Calculated properties

Crystal & Space group & Case & Theory & Remark & Result & expt. \\
\hline
Nb$_{6}$AlSn & Pm$\bar{3}$, no. 200 & - & LAK & - & cell volume per atom 18.8 A^3/atom & - \\
ordered Hf$_{0.375}$Ti$_{0.625}$Si & Pm, no. 6 & Ge incorporated on the Si sublattice (Ge$_{Si}$) (site 4 of 8), 1 of 16 replaced & r²SCAN & - & substitution energy 0.42 eV & - \\
rock salt lead(II) telluride & - & (1 1 0)-oriented surface, 13.7 Å thick & PBE0@PBE & - & calculated E$_{g}$ (direct) 1.952 eV & bulk PbTe (rocksalt, Fm-3m): smallest direct gap 0.32 eV (300 K, direct) \\
Sn3GeSi6 & Cm & - & LAK & - & density of electronic states g(E) within roughly 0.4 eV on either side of the Fermi level 0.036 states/eV per atom & - \\
Ge & P43212 & (100) surface, 11.9 Å film, hydrogen-capped & PBEsol & - & conduction band minimum below the vacuum level 3.98 eV & - \\
InGa$_{2}$TeSe$_{2}$ & P3m1, no. 156 & S incorporated on the Te sublattice (S$_{Te}$) (site 2 of 2), 1 of 8 replaced & rVV10 & - & calculated HOMO-LUMO gap 0.060 eV & - \\
Sc4RhCu2Ga & R-3m & (10-10) surface, 6.6 Å film & PBEsol & - & surface formation energy 1.65 J/m^2 & - \\
Ag6SbAsO8 & P23 & - & r²SCAN & doubtful & average distance from Sb to its 4 nearest neighbors 1.899 Å & - \\
BaGaGeH & P3m1 & (11-20) surface, 8.6 Å film & r²SCAN & - & valence band maximum below the vacuum level 3.66 eV & - \\
plutonium trichloride (PuCl$_{3}$) & P6$_{3}$/m, no. 176 & (0001)-oriented surface, 8.3 Å thick & PBEsol+U+SOC & - & net magnetic moment μ 1.17 μB/atom & - \\
YRh$_{4}$Si$_{2}$ & P4$_{2}$/mnm, no. 136 & Al incorporated on the Si sublattice (Al$_{Si}$), 1 of 8 replaced & LDA & - & density of electronic states g(E) within roughly 0.4 eV on either side of the Fermi level 0.690 states/eV per atom & - \\
InAl$_{2}$NP$_{2}$ & Imm2, no. 44 & (1 0 0)-oriented surface, 7.5 Å thick & r2SCAN+D4 & - & calculated bandgap 2.03 eV & - \\